DFT results

Formula, Space group, Case, Theory, Remark, Result
Ca2AgZn3, Cm, -, DFT (r2SCAN), -, mean energy of a set of vacancies 1.11 eV
CaMg24Te32Zn7, P-43m, -, HSEsol, -, energy of formation -0.92 eV/atom
CCeMo2Si2, P4/mmm, -, DFT (PBEsol), -, bulk modulus 193 GPa
Dy5Ge2In, I4/mcm, -, DFT (r2SCAN), -, density 8.48 g/cm³; energy above competing phases 12 meV/atom; states at Fermi level 0.52 per eV per atom
MnO32Zr15, P1, -, PBE0, the magnetic order is undecided, net moment 0.06 μB/atom
high-temperature clinoenstatite (magnesium metasilicate), -, -, DFT (r2SCAN), -, binding energy of a hydrogen-like donor 199.9 meV; orbital radius of a hydrogen-like donor 5.8 Å; static permittivity that screens a point charge 6.4
CaHf2P3, P63/mmc, -, DFT (r2SCAN), -, volume 20.0 Å³/atom
FeGeSc, P-62m, "double counting: fixed, kelvin: 600", "r2SCAN+DMFT at 600 K with a fixed double counting, paramagnetic", -, paramagnet's gap by DMFT 0.0 eV
(001) CsTl4Zn surface, Immm, -, RPBE, -, work function 2.44 eV
Mo7ReS16, Amm2, -, r2SCAN+rVV10, -, volume 18.1 Å³/atom
(011) CaCuIr surface, Imma, slab: large, DFT (r2SCAN), -, adsorption energy of H2O by r2SCAN -0.95 eV; adsorption energy of NH3 by r2SCAN -0.86 eV; adsorption energy of H2O less that of NH3 by r2SCAN -0.090 eV
Hf3Cu3N, Fd-3m, (331) surface, DFT (r2SCAN), -, surface energy 2.13 J/m2
Ba2BiInSe5, Cmc21, "neutral Se vacancy, selenium-rich environment", r2SCAN+rVV10, -, defect formation energy 2.32 eV
full-Heusler Fe2GaTa, -, -, DFT (r2SCAN), -, energy of formation -0.15 eV/atom
Pd3ScZn2, Cmmm, -, DFT (r2SCAN), -, volume 15.1 Å³/atom
CuBeGaTe3, Cm, -, DFT (r2SCAN), -, density 5.66 g/cm³; energy above competing phases 21 meV/atom; cohesive energy 3.25 eV/atom